DFT results

With DFT (PBEsol), we obtain for Al_Ge in orthorhombic CdSnGeO₄ in Pmc2₁ (substituted fraction x = 1/4) a substitution energy E_sub of -3.02 eV.

Calculations on Li_Mg (site 1 of 2) in monoclinic Mg₂HfZrN₄ in P2/m (substituted fraction x = 1/8) with AM05 (remark: doubtful: it includes the strain energy of another functional's geometry) yield a substitution energy E_sub of 2.02 eV.

With r2SCAN+rVV10, we obtain for P_Se in monoclinic Zr₂S₃Se in C2/m (substituted fraction x = 1/6) a substitution energy E_sub of 2.52 eV.

With SG4, we obtain for Sn substituting for Si (4-fold site) in CoPdGe2Si2 in R3m (1 in 8) (remark: doubtful: it includes the strain energy of another functional's geometry) a substitution energy E_sub of 0.54 eV.

With r2SCAN meta-GGA, we obtain for Pb_Ag in monoclinic CsAgTeS₃ in P2₁/c (substituted fraction x = 1/4) (remark: doubtful) a substitution energy E_sub of 0.57 eV.

Calculations on Ir_Pt in orthorhombic PtSi₂ in Pnnm (substituted fraction x = 1/8) with HSE06 hybrid DFT yield a substitution energy E_sub of -0.10 eV.

With r2SCAN meta-GGA, we obtain for Ge_O (site 3 of 4) in orthorhombic Bi₂Al₄O₉ in Pbam (substituted fraction x = 1/18) a substitution energy E_sub of 9.89 eV.

With DFT (PBEsol), we obtain for Ge_Ga in hexagonal SrGaSi in P-6m2 (substituted fraction x = 1/8) a substitution energy E_sub of 0.30 eV.

Calculations on Hf substituting for Ti in Ti2ZnN in P63/mmc (1 in 16) with r2SCAN meta-GGA (remark: doubtful) yield a substitution energy E_sub of 0.34 eV.

With mBEEF, we obtain for Zr_Nb (site 2 of 2) in hexagonal Ta₂Nb₃CN₄ in P-6m2 (substituted fraction x = 1/12) a substitution energy E_sub of -0.26 eV.

With r2SCAN meta-GGA, we obtain for Ge substituting for Si (next to 6 Ni, 1 Ru and 6 Si) in RuNi3Si4 in R3 (1 in 16) a substitution energy E_sub of 0.74 eV.

With DFT-LDA, we obtain for Bi_Se (site 5 of 5) in monoclinic Hf₄ZrS₅Se₅ in Cm (substituted fraction x = 1/10) (remark: doubtful: it includes the strain energy of another functional's geometry) a substitution energy E_sub of 2.44 eV.

With HSE06 hybrid DFT, we obtain for Sn_Ga in rhombohedral Sc₄RuCu₂Ga in R-3m (substituted fraction x = 1/4) a substitution energy E_sub of -0.03 eV.

Calculations on Rh_Mg in rock salt magnesium oxide (substituted fraction x = 1/27) with DFT-LDA (remark: doubtful: it includes the strain energy of another functional's geometry) yield a substitution energy E_sub of 6.32 eV.

Calculations on Ga_Si (site 8 of 8) in monoclinic Hf₃W₂Ti₃Si₈ in Pm (substituted fraction x = 1/16) with DFT (PBEsol) yield a substitution energy E_sub of 0.19 eV.

Calculations on Sc_Nb (12-fold site) in tetragonal Nb₅As₄ in I4/m (substituted fraction x = 1/15) with DFT (PBEsol) yield a substitution energy E_sub of 0.48 eV.

With HSE06 hybrid DFT, we obtain for In_Ga in tetragonal Y₂Co₄GaGe₃ in P-4m2 (substituted fraction x = 1/4) a substitution energy E_sub of 1.13 eV.

Calculations on S_N (next to 3 Ti and 3 V) in trigonal ZrTiVN₃ in P3m1 (substituted fraction x = 1/12) with DFT (PBEsol) yield a substitution energy E_sub of 1.37 eV.

Calculations on As_P (site 1 of 3) in monoclinic W₂P₃ in C2/m (substituted fraction x = 1/18) with DFT (PBEsol) yield a substitution energy E_sub of 0.66 eV.

With SevenNet-l3i5 (machine-learned potential), we obtain for As_Se (site 7 of 7) in rhombohedral Mg₃Zn₄Se₇ in R3m (substituted fraction x = 1/21) a substitution energy E_sub of 1.99 eV.

Calculations on Nb_Hf in monoclinic HfS₃ (hafnium trisulfide) in P2₁/m (substituted fraction x = 1/12) with r2SCAN+D3(BJ) (remark: doubtful) yield a substitution energy E_sub of 2.06 eV.

Calculations on Se substituting for I (next to 1 Li and 2 Sc) in LiScI4 in C2/m (1 in 24) with PET-OMat-S+D3(BJ) (machine-learned potential) yield a substitution energy E_sub of 1.21 eV.

With HSE06 hybrid DFT, we obtain for Cu_Au (14-fold site) in monoclinic CaNi₄Au₈ in C2/m (substituted fraction x = 1/16) a substitution energy E_sub of 0.15 eV.

Calculations on Hf_Cu in copper molybdate-III (substituted fraction x = 1/4) with r2SCAN meta-GGA (remark: not the ground state; doubtful) yield a substitution energy E_sub of -8.00 eV.